Calculations on Sb incorporated on the Ge sublattice in GeSi3 [R3m] (biaxial ε∥ = +1.5% in (0001) ({111} in cubic indices), 1/7 substitution) with PBEsol yield a cell parameter a of 3.938 Å, a lattice constant c of 19.04 Å, an avg. dopant–NN distance (4 neighbors) of 2.579 Å and a relative change in volume per atom of 0.565 %.